DFT results

Sc<sub>8</sub>RuCu<sub>2</sub> (C2/m, no. 12)
functional: r2SCAN
free-carrier plasma energy without interband screening: 1.29 eV
minimum unscreened plasma energy over polarizations: 1.07 eV
lowest-energy plasmon: 12.91 eV
solar absorptance α<sub>s</sub> (opaque): 47 %
daylight transmittance of a 10 nm film: 27 %
spectral width of the indefinite-permittivity range: 0.00 eV

NdPt3 (Pm-3m)
functional: r2SCAN
free-carrier plasma energy without interband screening: 5.11 eV
lowest-energy plasmon: 13.02 eV
solar absorptance α<sub>s</sub> (opaque): 46 %
daylight transmittance of a 10 nm film: 11 %
interband ε<sub>2</sub> averaged over 800–2500 nm: 9.9

Ag<sub>2</sub>Zn (P-62m, no. 189)
functional: r2SCAN
free-carrier plasma energy without interband screening: 7.40 eV
minimum unscreened plasma energy over polarizations: 7.29 eV
lowest-energy plasmon: 7.29 eV
Q<sub>LSP</sub> (−ε′/ε″) at 633 nm: 0.88
solar absorptance α<sub>s</sub> (opaque): 20 %
daylight transmittance of a 10 nm film: 23 %

Mg<sub>8</sub>PdAg<sub>2</sub> (C2/m, no. 12)
functional: r2SCAN
free-carrier plasma energy without interband screening: 6.40 eV
minimum unscreened plasma energy over polarizations: 5.57 eV
lowest-energy plasmon: 10.17 eV
Q<sub>LSP</sub> (−ε′/ε″) at 633 nm: 0.90
solar absorptance α<sub>s</sub> (opaque): 20 %
daylight transmittance of a 10 nm film: 23 %

Cu<sub>3</sub>Sn (I4/mmm, no. 139)
functional: r2SCAN
free-carrier plasma energy without interband screening: 7.63 eV
minimum unscreened plasma energy over polarizations: 7.49 eV
lowest-energy plasmon: 15.83 eV
Q<sub>LSP</sub> (−ε′/ε″) at 633 nm: 1.0
solar absorptance α<sub>s</sub> (opaque): 25 %
daylight transmittance of a 10 nm film: 30 %

LaRhAg (Pmma, no. 51)
functional: r2SCAN
free-carrier plasma energy without interband screening: 3.43 eV
minimum unscreened plasma energy over polarizations: 3.11 eV
lowest-energy plasmon: 10.58 eV
Q<sub>LSP</sub> (−ε′/ε″) at 633 nm: 0.00
solar absorptance α<sub>s</sub> (opaque): 45 %
daylight transmittance of a 10 nm film: 24 %

Ag<sub>3</sub>Au<sub>7</sub>Sn<sub>2</sub> (P2/m, no. 10)
functional: r2SCAN
free-carrier plasma energy without interband screening: 6.46 eV
minimum unscreened plasma energy over polarizations: 6.18 eV
Q<sub>LSP</sub> (−ε′/ε″) at 633 nm: 2.0
solar absorptance α<sub>s</sub> (opaque): 19 %
daylight transmittance of a 10 nm film: 37 %
spectral width of the indefinite-permittivity range: 0.00 eV

Rh4Pb5 (Fmmm)
functional: r2SCAN
free-carrier plasma energy without interband screening: 2.95 eV
minimum unscreened plasma energy over polarizations: 2.40 eV
lowest-energy plasmon: 13.08 eV
Q<sub>LSP</sub> (−ε′/ε″) at 633 nm: 0.21
solar absorptance α<sub>s</sub> (opaque): 39 %
daylight transmittance of a 10 nm film: 23 %

V4ZnC3 (P63/mmc)
functional: r2SCAN
free-carrier plasma energy without interband screening: 1.83 eV
minimum unscreened plasma energy over polarizations: 1.29 eV
lowest-energy plasmon: 12.94 eV
Q<sub>LSP</sub> (−ε′/ε″) at 633 nm: 0.10
solar absorptance α<sub>s</sub> (opaque): 41 %
daylight transmittance of a 10 nm film: 20 %

Sr<sub>2</sub>Cu<sub>4</sub>Ge<sub>3</sub>Si (P-4m2, no. 115)
functional: r2SCAN
free-carrier plasma energy without interband screening: 5.71 eV
minimum unscreened plasma energy over polarizations: 4.60 eV
lowest-energy plasmon: 13.95 eV
Q<sub>LSP</sub> (−ε′/ε″) at 633 nm: 1.0
solar absorptance α<sub>s</sub> (opaque): 36 %
daylight transmittance of a 10 nm film: 48 %

LaIrIn (P-62m)
functional: r2SCAN
free-carrier plasma energy without interband screening: 3.13 eV
minimum unscreened plasma energy over polarizations: 2.71 eV
lowest-energy plasmon: 12.82 eV
solar absorptance α<sub>s</sub> (opaque): 43 %
daylight transmittance of a 10 nm film: 22 %
spectral width of the indefinite-permittivity range: 0.00 eV

Ir<sub>3</sub>Cu (C2/m, no. 12)
functional: r2SCAN
free-carrier plasma energy without interband screening: 6.07 eV
minimum unscreened plasma energy over polarizations: 3.37 eV
Q<sub>LSP</sub> (−ε′/ε″) at 633 nm: 0.66
solar absorptance α<sub>s</sub> (opaque): 25 %
daylight transmittance of a 10 nm film: 11 %
spectral width of the indefinite-permittivity range: 0.00 eV

Au<sub>7</sub>Zn<sub>2</sub>Al<sub>2</sub> (Imm2, no. 44)
functional: r2SCAN
free-carrier plasma energy without interband screening: 6.72 eV
minimum unscreened plasma energy over polarizations: 5.79 eV
Q<sub>LSP</sub> (−ε′/ε″) at 633 nm: 1.0
solar absorptance α<sub>s</sub> (opaque): 22 %
daylight transmittance of a 10 nm film: 23 %
spectral width of the indefinite-permittivity range: 0.00 eV

Hf2Cu2Sn (Cmmm)
functional: r2SCAN
free-carrier plasma energy without interband screening: 4.16 eV
minimum unscreened plasma energy over polarizations: 3.56 eV
lowest-energy plasmon: 16.14 eV
solar absorptance α<sub>s</sub> (opaque): 45 %
daylight transmittance of a 10 nm film: 23 %
spectral width of the indefinite-permittivity range: 0.00 eV

Ru<sub>2</sub>TiSi (P4/mmm, no. 123)
functional: r2SCAN
free-carrier plasma energy without interband screening: 1.48 eV
minimum unscreened plasma energy over polarizations: 1.42 eV
lowest-energy plasmon: 19.58 eV
interband transition threshold: 0.47 eV
solar absorptance α<sub>s</sub> (opaque): 47 %
daylight transmittance of a 10 nm film: 16 %

Zr<sub>3</sub>Rh<sub>2</sub>Pd (Cmmm, no. 65)
functional: r2SCAN
free-carrier plasma energy without interband screening: 5.79 eV
minimum unscreened plasma energy over polarizations: 5.00 eV
lowest-energy plasmon: 11.56 eV
Q<sub>LSP</sub> (−ε′/ε″) at 633 nm: 0.59
solar absorptance α<sub>s</sub> (opaque): 37 %
daylight transmittance of a 10 nm film: 45 %

CaYB<sub>12</sub> (P4/mmm, no. 123)
functional: r2SCAN
free-carrier plasma energy without interband screening: 3.95 eV
minimum unscreened plasma energy over polarizations: 3.29 eV
lowest-energy plasmon: 1.53 eV
extent of the optically clear region above the plasmon energy: 0.91 eV
solar absorptance α<sub>s</sub> (opaque): 59 %
daylight transmittance of a 10 nm film: 81 %

Au<sub>3</sub>GaAl (Pmmn, no. 59)
functional: r2SCAN
free-carrier plasma energy without interband screening: 6.43 eV
minimum unscreened plasma energy over polarizations: 5.53 eV
lowest-energy plasmon: 13.52 eV
Q<sub>LSP</sub> (−ε′/ε″) at 633 nm: 0.64
solar absorptance α<sub>s</sub> (opaque): 28 %
daylight transmittance of a 10 nm film: 19 %

La<sub>2</sub>Ru<sub>2</sub>Al (Cmce, no. 64)
functional: r2SCAN
free-carrier plasma energy without interband screening: 2.89 eV
minimum unscreened plasma energy over polarizations: 2.76 eV
lowest-energy plasmon: 11.77 eV
solar absorptance α<sub>s</sub> (opaque): 44 %
daylight transmittance of a 10 nm film: 17 %
spectral width of the indefinite-permittivity range: 0.00 eV

Sc<sub>5</sub>InGa<sub>4</sub> (P4/mmm, no. 123)
functional: r2SCAN
free-carrier plasma energy without interband screening: 3.11 eV
minimum unscreened plasma energy over polarizations: 2.24 eV
lowest-energy plasmon: 13.97 eV
Q<sub>LSP</sub> (−ε′/ε″) at 633 nm: 0.05
solar absorptance α<sub>s</sub> (opaque): 41 %
daylight transmittance of a 10 nm film: 20 %

TaNb2W (F-43m)
functional: r2SCAN
free-carrier plasma energy without interband screening: 8.43 eV
lowest-energy plasmon: 14.23 eV
Q<sub>LSP</sub> (−ε′/ε″) at 633 nm: 0.12
solar absorptance α<sub>s</sub> (opaque): 33 %
daylight transmittance of a 10 nm film: 23 %
interband ε<sub>2</sub> averaged over 800–2500 nm: 13

Sc<sub>4</sub>Rh<sub>3</sub>Al (P4/mmm, no. 123)
functional: r2SCAN
free-carrier plasma energy without interband screening: 4.19 eV
minimum unscreened plasma energy over polarizations: 3.92 eV
lowest-energy plasmon: 12.93 eV
Q<sub>LSP</sub> (−ε′/ε″) at 633 nm: 0.30
solar absorptance α<sub>s</sub> (opaque): 43 %
daylight transmittance of a 10 nm film: 48 %

CuPtSe4 (C2/m)
functional: r2SCAN+rVV10
free-carrier plasma energy without interband screening: 4.37 eV
minimum unscreened plasma energy over polarizations: 2.85 eV
lowest-energy plasmon: 21.27 eV
Q<sub>LSP</sub> (−ε′/ε″) at 633 nm: 0.38
solar absorptance α<sub>s</sub> (opaque): 35 %
daylight transmittance of a 10 nm film: 22 %

Sc<sub>2</sub>AgGa<sub>2</sub> (C2/m, no. 12)
functional: r2SCAN
free-carrier plasma energy without interband screening: 2.89 eV
minimum unscreened plasma energy over polarizations: 2.19 eV
lowest-energy plasmon: 13.27 eV
Q<sub>LSP</sub> (−ε′/ε″) at 633 nm: 0.11
solar absorptance α<sub>s</sub> (opaque): 44 %
daylight transmittance of a 10 nm film: 35 %

YPt2Ga3 (P6/mmm)
functional: r2SCAN
free-carrier plasma energy without interband screening: 5.66 eV
minimum unscreened plasma energy over polarizations: 5.51 eV
lowest-energy plasmon: 15.27 eV
Q<sub>LSP</sub> (−ε′/ε″) at 633 nm: 0.19
solar absorptance α<sub>s</sub> (opaque): 39 %
daylight transmittance of a 10 nm film: 37 %

Mg<sub>2</sub>Ir<sub>2</sub>AgZn<sub>5</sub> (P4/mbm, no. 127)
functional: r2SCAN
free-carrier plasma energy without interband screening: 3.71 eV
minimum unscreened plasma energy over polarizations: 3.15 eV
lowest-energy plasmon: 14.05 eV
Q<sub>LSP</sub> (−ε′/ε″) at 633 nm: 0.42
solar absorptance α<sub>s</sub> (opaque): 36 %
daylight transmittance of a 10 nm film: 30 %

ZrIr2Zn (P4/mmm)
functional: r2SCAN
free-carrier plasma energy without interband screening: 4.03 eV
minimum unscreened plasma energy over polarizations: 3.79 eV
lowest-energy plasmon: 14.34 eV
solar absorptance α<sub>s</sub> (opaque): 45 %
daylight transmittance of a 10 nm film: 16 %
spectral width of the indefinite-permittivity range: 0.00 eV

Sr<sub>2</sub>IrCu<sub>3</sub>Ge<sub>4</sub> (P-4m2, no. 115)
functional: r2SCAN
free-carrier plasma energy without interband screening: 5.09 eV
minimum unscreened plasma energy over polarizations: 2.73 eV
lowest-energy plasmon: 14.40 eV
Q<sub>LSP</sub> (−ε′/ε″) at 633 nm: 0.91
solar absorptance α<sub>s</sub> (opaque): 36 %
daylight transmittance of a 10 nm film: 44 %

Sn<sub>2</sub>BiSb<sub>2</sub> (R-3m, no. 166)
functional: r2SCAN+rVV10
free-carrier plasma energy without interband screening: 7.96 eV
minimum unscreened plasma energy over polarizations: 7.61 eV
lowest-energy plasmon: 14.58 eV
Q<sub>LSP</sub> (−ε′/ε″) at 633 nm: 3.0
solar absorptance α<sub>s</sub> (opaque): 10 %
daylight transmittance of a 10 nm film: 18 %

Lu2Mo2C3 (C2/m)
functional: r2SCAN
free-carrier plasma energy without interband screening: 2.80 eV
minimum unscreened plasma energy over polarizations: 2.13 eV
lowest-energy plasmon: 18.37 eV
solar absorptance α<sub>s</sub> (opaque): 50 %
daylight transmittance of a 10 nm film: 29 %
spectral width of the indefinite-permittivity range: 0.00 eV

MgTi<sub>5</sub>N<sub>6</sub> (C2/m, no. 12)
functional: r2SCAN
free-carrier plasma energy without interband screening: 5.18 eV
minimum unscreened plasma energy over polarizations: 4.20 eV
lowest-energy plasmon: 12.01 eV
Q<sub>LSP</sub> (−ε′/ε″) at 633 nm: 1.8
solar absorptance α<sub>s</sub> (opaque): 38 %
daylight transmittance of a 10 nm film: 75 %

LaMg<sub>5</sub> (P6/mmm, no. 191)
functional: r2SCAN
free-carrier plasma energy without interband screening: 3.49 eV
minimum unscreened plasma energy over polarizations: 3.10 eV
lowest-energy plasmon: 10.36 eV
Q<sub>LSP</sub> (−ε′/ε″) at 633 nm: 0.79
solar absorptance α<sub>s</sub> (opaque): 33 %
daylight transmittance of a 10 nm film: 27 %